Calculated properties

In-Ga-Zn oxide (amorphous, 5:1:3 metal atomic ratio), O atom (of those within 4 Å) whose 1s level changes most at an O vacancy (charge +2) by LAK ΔSCF on r2SCAN geometries (remark: not checked against measurements; a learned potential made the glass; some sites aren't minima in HSE06; some sites include a lasting rearrangement of the glass) -> dispersion (1 s.d.) of oxygen 1s core-level shifts among 27 sites 0.41 eV
amorphous In-Ga-Zn oxide (In:Ga:Zn = 3:1:2), O atom (of those within 4 Å) whose 1s level changes most at an O vacancy (charge +2) by r2SCAN ΔSCF (remark: not checked against measurements; a learned potential made the glass; some sites aren't minima in HSE06; some sites include a lasting rearrangement of the glass) -> dispersion (1 s.d.) of oxygen 1s core-level shifts among 29 sites 0.38 eV
amorphous oxide of In and Zn in the atomic ratio 1:5, hydroxyl's O at an O vacancy holding two H (charge +2) by LAK ΔSCF on r2SCAN geometries (remark: a learned potential made the glass; some sites include a lasting rearrangement of the glass) -> dispersion (1 s.d.) of oxygen 1s core-level shifts among 6 sites 0.51 eV